tetragonal Ni2C (P4_2/mnm), on the lattice of Ni2N; DFT (PBEsol); density of states N(E) averaged over approximately EF ± 0.2 eV 0.330 states/eV per atom
Nb2RuAl3 (P63/mmc); HISS; density of states N(E) averaged over approximately EF ± 0.4 eV 0.478 states/eV per atom; Hill-averaged shear modulus GH 104.4 GPa; polycrystalline Young's modulus (Hill) 265.2 GPa; elastic constant C11 307.1 GPa; elastic constant C12 122.0 GPa; elastic constant C13 137.4 GPa